Crystal & System & Theory & Remark & Franck–Condon energy E$_{FC}$ in final charge state 0, from the ground-state geometry of initial charge state -1 [eV] & Huang–Rhys factor on the q = 0 potential energy surface, starting from the q = -1 structure & 1D effective phonon energy ħΩ, charge 0, 0/-1 CCD [meV] & Franck–Condon energy E$_{FC}$ in final charge state -1, from the ground-state geometry of initial charge state 0 [eV] & Huang–Rhys factor on the q = -1 potential energy surface, starting from the q = 0 structure & 1D effective phonon energy ħΩ, charge -1, 0/-1 CCD [meV] \\
\hline
α-GaN & Mn-vacancy pair (Mn$_{\mathrm{Ga}}$–v$_{\mathrm{N}}$), M$_{tot}$ = 5 μ_B at q = 0, M$_{tot}$ = 4 μ_B at q = -1 & DD-r2SCAN & such values missed their lab check & 0.74 & 26 & 24 & 0.72 & 24 & 26 \\